Formula; Symmetry; System; Theory; Remark; Result
sinoite (disilicon dinitride oxide); -; Rh_Si center; r²SCAN; this charge state isn't settled; "r_min(Rh–N), charge state q = -1 1.99 angstrom; Rh off-site displacement, q = -1 0.42 angstrom; r_min(Rh–N), charge state q = -2 2.00 angstrom; Rh off-site displacement, q = -2 0.57 angstrom"
wurtzite gallium nitride; P63mc, no. 186; Rh_Ga center; r²SCAN; -; "r_min(Rh–N), charge state q = +2 1.93 angstrom; Rh off-site displacement, q = +2 0.06 angstrom; r_min(Rh–N), charge state q = +1 1.98 angstrom; Rh off-site displacement, q = +1 0.09 angstrom; r_min(Rh–N), charge state q = 0 2.04 angstrom; Rh off-site displacement, q = 0 0.03 angstrom"
hexagonal boron nitride; -; Rh_B center; DD-RSH-CAM; -; "r_min(Rh–N), charge state q = +2 1.82 angstrom; Rh off-site displacement, q = +2 1.05 angstrom; r_min(Rh–N), charge state q = +1 1.85 angstrom; Rh off-site displacement, q = +1 1.06 angstrom; r_min(Rh–N), charge state q = 0 1.90 angstrom; Rh off-site displacement, q = 0 1.12 angstrom"